First-principles data

Q: What does DFT (r2SCAN) give for K2NiF4-type potassium tetrafluorocobaltate(II)?
A: The unit cell dimension a is 4.049 Å, the c-axis lattice parameter is 12.98 Å, the mass density is 3.327 g/cm^3, the average distance from each atom to its closest neighbor is 2.185 Å and the minimum interatomic distance is 2.010 Å.
Experiment gives it a = 4.074, c = 13.08 Å (tetragonal) and a density of 3.22 g/cm³.

Q: What does DFT (r2SCAN) give for the Al(B) defect in Ag2B2MnO6 in R-3 (on 1 of 8 sublattice sites)?
A: The total spin moment ms of the cell is 12 μ_B and the maximum local spin moment is 2.936 μ_B.